Simulation summary

Crystal	Space group	Method	Result
IrPtTaTi	I-4m2, #119	r²SCAN	density of states at the Fermi energy including spin-orbit interaction 0.80 per eV per atom; E_coh (SOC) 6.72 eV atom⁻¹
Br12CsV3	R3c, #161	r2SCAN+U+rVV10	V quadrupolar coupling magnitude 5.87 MHz; highest NQR transition frequency for V 1.26 MHz
Co3La2Sn	R-3m, #166	r²SCAN	ε2 at 0.5 eV excluding the intraband (Drude) term 50; ε2 at 0.75 eV excluding the intraband (Drude) term 45; ε2 at 1 eV excluding the intraband (Drude) term 38; ε2 at 1.25 eV excluding the intraband (Drude) term 30; ε2 at 1.5 eV excluding the intraband (Drude) term 21; ε2 at 2 eV excluding the intraband (Drude) term 20
C23H14N2	P21, #4	r2SCAN+rVV10	electron effective mass along the b axis 4.6 m₀; electron m* (∥ c) 6.0 m₀
Ge2Rh3Zr	P63/mmc, #194	r²SCAN	mean imaginary part of the interband dielectric function from 800 to 2500 nm 25
Mn8Sc3Ta	P1, #1	r²SCAN	bulk modulus B 73 GPa
PrZn5	P6/mmm	r²SCAN	mean imaginary part of the interband dielectric function from 800 to 2500 nm 30
Gd3YAu4	Pmm2	r²SCAN	Y-site Vzz -1.02 ×10²¹ V/m²; EFG asymmetry parameter η at the Y site 0.80
BrCl6HV	P1, #1	HSE	computed lowest direct bandgap 2.41 eV
C6H11NO4	C2, #5	r2SCAN+rVV10	first-order pressure coefficient of the electronic gap -103 meV/GPa; computed band gap volume deformation potential 1.46 eV; computed aV (lowest direct gap) 1.46 eV; bulk modulus 14.1 GPa
YScMg2Au4	R-3m	r²SCAN	atomic volume 19.5 Å3/atom
CoGeOSe	Pca21	r²SCAN	Co-site Vzz -4.50 ×10²¹ V/m²; EFG asymmetry parameter η at the Co site 0.79; Co quadrupolar coupling magnitude 45.7 MHz; highest NQR transition frequency for Co 9.13 MHz; Ge-site Vzz -11.6 ×10²¹ V/m²; EFG asymmetry parameter η at the Ge site 0.69